{"compound": "Cd6SSe2Te3", "space_group": "Cm, No. 8", "method": "PET-OMAD-S (machine-learned potential)", "Hill-averaged shear modulus GH [GPa]": 13.72, "E_VRH [GPa]": 37.42}